First-principles data

r²SCAN run on Rb₂WO₄ [Pnma], (001) surface plane (remark: perhaps lowered by a distortion) finished: specific surface energy = 0.27 J m⁻²
r2SCAN+U run on CaLaMnNbO₆ [Pc], (111) surface plane finished: specific surface energy = 1.19 J m⁻²
r²SCAN run on Ag₂HgSiO₄ [Fmm2], (311) surface plane (remark: perhaps lowered by a distortion) finished: specific surface energy = 0.68 J m⁻²
r2SCAN+rVV10 run on β-Ti3Au [Pm-3n], (100) surface finished: specific surface energy = 2.38 J m⁻²
r²SCAN run on Ti₃Nb₂C₄ [C2/m], (001) surface plane finished: specific surface energy = 2.49 J m⁻²
r²SCAN run on Cu₂PSe₃ [Imm2], (112) surface plane finished: specific surface energy = 0.27 J m⁻²
r²SCAN run on Be2Si2As3P [C2], (11-1) surface finished: specific surface energy = 1.04 J m⁻²
r²SCAN run on 312 MAX phase Ti₃GeC₂, (0001) surface plane finished: specific surface energy = 2.44 J m⁻²